Computed values

| compound | case | theory | remark | result |
|---|---|---|---|---|
| electron-impact cracking of SiHCl<sub>2</sub>I gas to SiHClI⁺ + Cl + 2e⁻ | - | PBE0-D3(BJ)//ωB97X-D3(BJ) | not checked against measurements | thermochemical onset at 0 K 12.14 eV |
| gas-phase reaction SiCl2I2 → SiCl2 + I2 | - | transition-state theory on r2SCAN-D4//PBE0-D3(BJ) with Lindemann falloff | the same calculation in ωB97M-V missed its lab check on main-group rates; the saddle lies below the separated products; the program warned about an electronic state | log10(k/s⁻¹) at 300 °C and 100 Pa N<sub>2</sub> -12.8 |
| gas-phase dissociation GaMe(OAc) → GaMe + OAc | - | B2GP-PLYP-D3(BJ)//ωB97X-D3(BJ) | not checked against measurements | bond dissociation energy at 0 K 3.12 eV |
| W at the Mo/TaN coincidence phase boundary, (110) plane of Mo against the N-terminated (0001) plane of WC-type TaN | one solute per 1.05 nm² of interface, lattice-matched at 15:14 surface cells with a 0.4° twist, mismatch strain of 1.4% and -0.7% taken up by TaN | r²SCAN | not checked against measurements; an idealized interface, with no sites tried inside the TaN; may not be fully relaxed; the fracture surfaces are metastable | ΔE<sub>seg</sub> (free surface) for a solute moving from a bulk Mo substitutional site onto the Mo fracture surface, negative if bound 0.01 eV |
| Mg at the Σ9 (111)/(-1-15)[1-10] asymmetric tilt grain boundary in fcc Cu | substituting for Cu 1.4 Å from the boundary plane, one solute atom per 1.00 nm² | r²SCAN | this method missed its lab check | segregation energy ΔE<sub>seg</sub> from a bulk Cu substitutional site (negative if bound) -0.33 eV |
| N-covered Ru(0001) at a coverage of 4.0 N atoms/nm², starting from the clean surface | surface unit cell of 0.76 nm² | r2SCAN+rVV10 | this method missed its lab check on level shifts | work function 5.40 eV; work-function difference, modified minus unmodified surface 0.32 eV |
| gas-phase oxidative addition IrCp(CO) + SiH4 → IrH(SiH3)Cp(CO) | - | r2SCAN-D4//ωB97X-D3(BJ) | the same calculation in ωB97M-V missed its lab check on transition metals' reaction enthalpies; strong spin-orbit coupling is left out | molar reaction enthalpy Δ<sub>r</sub>H at T = 298 K -286.5 kJ/mol |
| a free-standing (011) film of 12 cation layers cut from monoclinic (P21/c) ZrO2 | bare | one-shot HSE06 on r2SCAN+rVV10 orbitals and geometries | not checked against measurements; the k-mesh can miss a band edge | E<sub>ea</sub> relative to the bulk conduction-band edge (mean of both sides) 1.70 eV |